trigonal Al$_2$AsSb (space group P3m1, trigonal) by PBEsol => calculated E$_g$ (direct) 0.229 eV
Co, slab model of the (0001) surface, ≈8 Å thick, Co → Ni substitution at the outermost Co sites by PBEsol => magnetic moment per atom 1.16 μB per atom